[r2SCAN+rVV10] initially clean α-Al₂O₃(11̄02) surface with 1.6 O atoms per nm² each replaced by 2 Br, reaction O(surface) + Br2(g) → 2 Br(surface) + 1/2 O2(g), 1.22 nm² cell (remark: not checked against measurements; a rebuilt layer, which a real surface needn't reach): integral reaction energy at this coverage, averaged from zero coverage = 0.14 eV
[PBEsol (partly with r2SCAN force constants) + T-matrix] hexagonal indium mononitride, Mg_In, charge -1 (remark: not checked against measurements; the defect's scattering is probably a little low; a charged defect's resonance can depend on the cell's size; the host's gap nearly or wholly closes in this functional): lowest-lying phonon scattering resonance frequency, phase-shift derived, sharp or broad = 4.8 THz
[HSE06 on r2SCAN geometries] amorphous InGaZnO4 of low density (5.24 g/cm³), Zn atom (bonded to 4 O; 3.02 Å from the defect) at an O vacancy with one H 2.1 Å away (charge -1; as H on metal; the missing O was bonded to 2 Ga and 1 Zn; the metals nearest to the vacant site are Ga at 1.4 Å, Ga at 1.4 Å, Zn at 1.9 Å, Ga at 3.8 Å and In at 3.8 Å) (remark: such values missed their lab check; a learned potential made the glass; metals trap two of the electrons, and in HSE06 such forms are almost never as stable as charge +1; the sign means little, as η is near 1): ⁶⁷Zn NMR quadrupolar coupling parameter C_Q = 24.5 MHz
[harmonic transition-state theory on RPBE//rev-vdW-DF2] reaction Ru(acac)3* → Ru(CH₃C(O)CHC(CH₂)O)(acac)2* + H* on Ru(0001) precovered with 3.1 C₂H₅ per nm², 1.59 nm² cell, acac: acetylacetonate (remark: any barrier to entering the layer is left out; may be too fast, as any rise to the separated fragments isn't counted): log10 of the reactive sticking coefficient at 300 °C, neglecting site blocking by the layer = -32.5
[binary-encounter-Bethe (BEB) theory on G0W0 levels//ωB97X-D3(BJ)] gaseous LaFCl2, name: dichlorofluorolanthanum (remark: not checked against measurements): σ_max (total electron-impact ionization) = 13.4 Å², position of the maximum in the electron ionisation cross-section = 72 eV
[r2SCAN+rVV10] La/Mo co-substituted Pca2₁ ZrO₂ (La on 6.25% of cation sites, Mo on 3.12% of cation sites), stress-free, one quasi-random Zr29La2MoO64 cell, lowest unconstrained path found for polarization reversal in 32 formula units: V/N_cation at the transition state = 34.85 Å^3, theoretical band gap (at the transition state) = 2.67 eV
[DFT-PBEsol] β-Si3N4(0001) with 6.0 NH2 and 6.0 NH per nm², band of the rock of NH2 bonded to Si (one mode per cell) at the reacting site before the step N-H* + N-HfCl3* → (N)2HfCl2* + HCl (earlier: HfCl4 binds at N-H and loses Cl as HCl), 1.5 nm² cell (remark: not checked against measurements; less sure, as it couples to atoms that were held; rough, from few k-points): IR intensity per cell summed over both in-plane directions = 280 km/mol
[r2SCAN+rVV10] Zn_5 on unpassivated Ge(100) p(2×2) (buckled-dimer reconstruction), unreacted with the surface (remark: this method missed its lab check): heaped or upright minus flat-lying energy difference = 1.29 eV
[HSE06 on r2SCAN geometries] a-Ga₂O₃, O atom (bonded to 3 Ga; 2.65 Å from the defect) at an O vacancy holding one H (charge -1; as H on metal; the missing O was bonded to 3 Ga; nearest metals Ga at 2.0 Å, Ga at 2.0 Å, Ga at 2.6 Å, Ga at 2.7 Å and Ga at 3.0 Å) (remark: such values missed their lab check; a learned potential made the glass; metals trap two of the electrons): ¹⁷O NMR quadrupolar coupling parameter C_Q = 4.64 MHz
[hybrid DFT (HSE06)] monoclinic ZrO2 in P21/c, Ni on Zr's site, charge -1, spin 1/2, about C1 symmetry, nucleus: Zr with 7 O at 2.05 to 2.30 Å, 3.8 Å from the atom with the most spin: net unpaired spin inside the atomic Voronoi polyhedron = -0.001 electrons, atomic s spin population ρs (PAW sphere) = -0.001 electrons, atomic p spin population ρp (PAW sphere) = -0.001 electrons
[B2GP-PLYP-D3(BJ)//ωB97X-D3(BJ)] gas-phase dissociative electron attachment e⁻ + Zr(SiH3)(NMe2)3 → Zr(SiH3)(NMe2)2⁻ + NMe2 (remark: not checked against measurements): 0 K thermochemical limit for the reaction = 3.70 eV
[HSE06-D3(BJ)//r2SCAN+rVV10] clean β2(2×4) reconstruction of InAs(001), reaction Zn(CH3)2(g) → ZnCH3* + CH3* (dissociative adsorption; ZnCH3 goes to the As atom and CH3 to the In atom) at a threefold atom at the trench's edge and the dimer atom that it bears (bare In and bare As), 2.96 nm² cell (remark: r2SCAN+rVV10 missed its lab check on barriers): activation barrier from the adsorbed state = 0.45 eV, transition state energy with respect to the isolated reactants = -0.51 eV, energy barrier of the reverse step = 0.66 eV, energetic span δE, max(Ej − Ei) with state j after state i = 0.45 eV
[DFT (r2SCAN)] amorphous Ga-Zn-O with Ga:Zn = 1:1, O atom (bonded to 2 Ga and 1 Zn; 2.82 Å from the defect) at an O vacancy holding two H (charge +2; as one H on metal and a hydroxyl; the missing O was bonded to 1 Ga and 2 Zn; nearest metals Ga at 1.7 Å, Zn at 2.1 Å, Zn at 2.1 Å, Zn at 2.9 Å and Zn at 3.8 Å) (remark: such values missed their lab check; a learned potential made the glass): ¹⁷O NMR quadrupolar coupling parameter C_Q = 5.20 MHz, asymmetry parameter η of the electric field gradient tensor = 0.89
[PBE0-D3(BJ)//ωB97X-D3(BJ)] the gas-phase dissociative electron attachment e⁻ + SeH(NHtBu) → Se(NHtBu) + H⁻ (remark: not checked against measurements): 0 K thermochemical limit for the reaction = 2.04 eV
[DFT (r2SCAN)] (100)-oriented nickel monosilicide surface in Pnma, MnP-type structure, axes b < a < c, 15.3 Å slab, with a stepped cut in a cell of 6.49 × 6.49 Å at 118°, on one of the slab's two faces, for the Si atom 0.42 Å below the outermost atom (remark: may depend on the slab's thickness): Bader charge = 0.20 e, shortest silicon-nickel distance = 2.221 Å
[DFT (r2SCAN)] zincblende indium monophosphide in F4̄3m, P_In–Mg_In complex, charge 0, C1 symmetry, local vibrational mode: the 9th highest of 12 found about its light atoms, in a phonon gap (remark: its lab check passed, but had no case like this; further local modes may be missing): ²⁴Mg → ²⁶Mg isotope shift of the harmonic frequency (defect Mg atom substituted) = -2.2 cm⁻¹
[PBEsol ΔSCF on r2SCAN+rVV10 geometries] bare GaN(10-10), surface Ga atom (bonded to 3 N, and to O of the adsorbate; level with the adsorbate-free surface's top heavy atom) beside intact adsorbed iPrOH, coverage 1.01 per nm² (remark: its lab check passed, but had no case like this; at best metastable, as a reacted form is lower): Ga 2p3/2 chemical shift referenced to the substrate's own Ga 2p3/2 line = 0.30 eV
[rev-vdW-DF2] elementary step HCOOH* ⟶ HCOO* + H* on an Ir(211) surface precovered with hexafluoroacetylacetonate at 1.6 nm⁻², 1.82 nm² cell, hfac: hexafluoroacetylacetonate: dTS(O-H), breaking bond = 1.59 Å, transition-state imaginary-mode wavenumber with immobile slab atoms, sign dropped = 106 cm⁻¹, net atomic Bader charges summed over the adsorbate in the transition state = -0.31 e, change in forward activation energy on including zero-point energy = -0.16 eV
[ωB97M-V//ωB97X-D3(BJ)] gas-phase protolysis Zr(N(CH₃)₂)4 + N₂H₄ → Zr(N(CH₃)₂)3(NH₂NH) + HN(CH₃)₂ (remark: this method missed its lab check on transition metals' reaction enthalpies): reaction enthalpy ΔHr (298 K) = -29.2 kJ mol⁻¹, reaction free energy ΔG at 100 °C and 1 bar = -31.9 kJ mol⁻¹, reaction free energy ΔG at 200 °C and 1 bar = -33.5 kJ mol⁻¹, reaction free energy ΔG at 300 °C and 1 bar = -35.1 kJ mol⁻¹, reaction free energy ΔG at 400 °C and 1 bar = -36.9 kJ mol⁻¹
[r2SCAN+rVV10] O-covered 4H-SiC(112̄0) (bare starting surface, 7.5 O nm⁻²), removal of one surface atom as Si(g), 1.07 nm² cell (remark: not checked against measurements; a rebuilt layer, which a real surface needn't reach; an upper bound): removal energy of the most easily removed site found, with surface species providing any ligands = 9.30 eV
[r2SCAN+rVV10//rev-vdW-DF2] the reaction RuCl2* → RuCl* + Cl* on Ru/Si-terminated CsCl-type RuSi(110) precovered with 14.4 Si per nm², 0.97 nm² cell (remark: the same calculation in rev-vdW-DF2 missed its lab check on clean surfaces' barriers; an adsorbed state may be short-lived; the surface itself rearranges; the saddle has no imaginary mode on a rigid slab; a lower path, on which other bonds change too, may exist): activation energy of the reverse reaction from the separately adsorbed products = 1.29 eV
[harmonic transition-state theory on r2SCAN+rVV10//rev-vdW-DF2] elementary step AlCl₃* → AlCl₂* + Cl* at the Al/Ru-terminated (110) surface of RuAl (remark: the same calculation in rev-vdW-DF2 missed its lab check on barriers; it probably has a faster way to split; the slab's lower magnetic state isn't used): log10 kf(200 °C) in s⁻¹ = 11.6, log10 kf(300 °C) in s⁻¹ = 11.8, log10 kf(400 °C) in s⁻¹ = 12.0, log₁₀(k_−1/s⁻¹), reverse step, per site with θ = 1 for each reacting adsorbate, T = 300 °C = 12.0, log10 of the reactive sticking coefficient at 300 °C = 0.0
[r2SCAN+rVV10] Si(111):OH (1 ML OH on the top Si atoms) after substitution of 2.6 OH nm⁻² by F, 1.15 nm² cell (remark: from a provisional projection): average F–Si ICOHP of added F bonded to 1 Si = -7.89 eV, mean ICOBI per F–Si bond, added F with 1 Si neighbors = 0.64
[ωB97M-V//ωB97X-D3(BJ)] gas-phase abstraction Rh(EtCp)(cod) + CH3 → Rh(cyclo[CH2CH2CHCHCH2CHCHCH])(EtCp) + CH4, cod: 1,5-cyclooctadiene (remark: this method missed its lab check on activation energies): doublet TS enthalpy relative to isolated reactants (T = 298 K) = 34.4 kJ mol⁻¹
[binary-encounter-Bethe (BEB) theory on G0W0 levels//ωB97X-D3(BJ)] gaseous Al(allyl)Me2, name: (allyl)dimethylaluminium (remark: not checked against measurements): 70 eV total electron ionisation (EI) cross-section = 18.1 Å², 100 eV total electron ionisation (EI) cross-section = 17.3 Å², 200 eV total electron ionisation (EI) cross-section = 13.3 Å², 500 eV total electron ionisation (EI) cross-section = 7.59 Å², 1000 eV total electron ionisation (EI) cross-section = 4.55 Å²
[r2SCAN-D4//ωB97X-D3(BJ)] gas-phase insertion reaction of SiHCl with SiH₃N(CH₃)₂ giving CH₃N(CH₃)SiH₂SiH₂Cl (remark: the same calculation in ωB97M-V missed its lab check on activation energies): singlet TS enthalpy relative to isolated reactants (T = 298 K) = -58.2 kJ mol⁻¹
[rev-vdW-DF2] subsurface interstitial N under the stepped Mo(321) surface, the most weakly bound atom of an adsorbed layer of 5.4 N atoms/nm² (3 per cell), with the others left on the surface, most stable site up to 2.15 Å deep: signed vertical distance of N above the clean slab's top atoms = -1.76 Å, nearest-neighbor N–Mo distance = 1.98 Å, d(N–N) to the nearest other atom of the adlayer = 2.95 Å, AIM atomic charge q_N = -1.42 e
[ωB97M-V//ωB97X-D3(BJ)] gas-phase dissociation Cu(acac)(PMe3) → Cu(PMe3) + acac, acac: acetylacetonato (remark: not checked against measurements): energy required to break the bond at T = 0 K = 4.36 eV
[PBEsol on HSE06 geometries] Si₃N₄/Al₀.₂₅Ga₀.₇₅N stack with interfaces on the polar Al₀.₂₅Ga₀.₇₅N faces, interstitial H (charge +1; 5.1 Å into the Al0.25Ga0.75N from the interface at the N face (000-1) of Al0.25Ga0.75N; nearest its centre are H at 0.0 Å, N at 1.0 Å and Al at 2.0 Å) in a stack (remark: atoms' shifts narrowly missed their lab check; one small model of the interface): defect-induced initial-state ΔEB(Al 2p) for one atom at a distance of 3.4 Å from the defect center = 0.32 eV
[DD-RSH-CAM] rhombohedral lanthanum aluminium oxide in R3̄c, Er_Al (remark: a charge may not be stable; a further charge may be stable): highest stable charge state = 1 e
[DFT (r2SCAN)] amorphous In-Ga-Zn-O (In:Ga:Zn = 3:1:1), O atom (bonded to 3 In; 2.37 Å from the defect) at an O vacancy (charge +2; the missing O was bonded to 1 In, 1 Ga and 1 Zn; nearest metals In at 2.1 Å, Ga at 2.1 Å, Zn at 2.4 Å, In at 3.2 Å and Ga at 3.3 Å) (remark: such values missed their lab check; a learned potential made the glass): ¹⁷O NMR quadrupolar coupling parameter C_Q = 4.95 MHz, asymmetry parameter η of the electric field gradient tensor = 0.20
[r2SCAN ΔSCF on r2SCAN+rVV10 geometries] (101) surface of α-cristobalite SiO₂ bearing 2.4 trimethylsiloxy and 2.4 OH groups per square nanometer, N atom (in a molecule with no bond to the surface; bonded to 2 H and C; accepting an H bond from O) of intact adsorbed BuNH2, coverage 0.61 per nm² (remark: its lab check passed, but had no case like this; one of several forms of this termination): BE(N 1s) relative to E_vac of the surface prior to adsorption (single-line experimental calibration) = 404.12 eV